Calculated properties

Calculations on InGaSe2 (No. 186) with HSE06@PBE yield a calculated band gap of 1.06 eV.
Calculations on Bi5AsSe3Te3 (P3m1) with PBE+D3(BJ) yield a formation energy of -0.19 eV per atom.
Calculations on SrCl2 (Pnnm) (on the lattice of CaCl2) with DFT (r2SCAN) (remark: without LO-TO splitting) yield a top zone-centre optical mode of 266 cm^-1.
With DFT (PBEsol), we obtain for Sn2CdHgTe4 (No. 8) a ⟨dNN⟩ (Sn site, 4-fold coordination) of 3.129 angstrom.
Calculations on Mg2HfGeO6 (No. 146) with DFT (r2SCAN) (remark: doubtful: it includes the strain energy of another functional's geometry) yield a formation energy of -2.91 eV per atom.
With PET-OMat-S (machine-learned potential), we obtain for Sr2MnCoO6 (No. 123) a G_VRH of 70.06 GPa, a VRH Young's modulus of 176.3 GPa, a C11 of 193.7 GPa, a C12 of 90.82 GPa, a C13 of 87.79 GPa and a C33 of 176.6 GPa.
With DFT (r2SCAN), we obtain for Hf2NbMo2C5 (No. 139) a density of states within about 0.2 eV of the Fermi energy of 0.375 states/eV per atom.
Calculations on Mg3Hg (No. 221) with DFT (PBEsol) yield a Poisson's ratio (Voigt–Reuss–Hill average) of 0.318, a longitudinal sound speed in the polycrystalline material of 3.642 km/s, an aggregate shear-wave velocity VS of 1.883 km/s and a ΘD (elastic) of 228.8 K.
Calculations on LiMg2Pt (No. 225) (+2% biaxial strain in the (111) plane) with PET-OMAD-S (machine-learned potential) yield a mean atomic volume of 16.6 A^3/atom.
With DFT (PBEsol), we obtain for cubic SrHfO3 (Pm-3m) (remark: doubtful) a lowest optical phonon frequency at Γ (imaginary shown as negative) of -33.82 cm^-1.
With DFT (PBE), we obtain for delta-tungsten mononitride (at 4 GPa) a density of states within about 0.2 eV of the Fermi energy of 0.507 states/eV per atom and a Fermi-surface average of vF of 7.158 10⁵ m/s.
Calculations on KLaTi2O6 (No. 123) with DFT (PBEsol) yield a cell parameter a of 3.887 angstrom, a lattice parameter c of 7.804 angstrom, a D_calc of 5.208 g/cm3, a ⟨dNN⟩ of 2.092 angstrom, a minimum distance from La to its nearest neighbors of 2.638 angstrom and a longest La–X distance (X = first-shell neighbor) of 2.748 angstrom.